| Crystal | Symmetry | Case | Functional | Remark | Result |
|---|---|---|---|---|---|
| Pb3Sn2S2Se3 | R3m | (11-20) surface, 6.3 Å film | HSE06 | doubtful: the cells may differ in a second way, such as a distortion that only some of them made, so their differences needn't come from the stated change | calculated band gap Eg 0.91 eV |
| TiGeO4 | I-4m2 | (100) surface, 5.6 Å film | HSE06 | - | calculated band gap Eg 3.85 eV |
| Ti2CuH2(100) surface | I4/mmm, No. 139 | 6.2 Å thin film | OFR2 | - | DOS within ~0.2 eV of EF 0.589 states/eV per atom |
| LaNiSiN | P4/nmm, No. 129 | - | PBEsol | - | formation energy -1.17 eV per atom |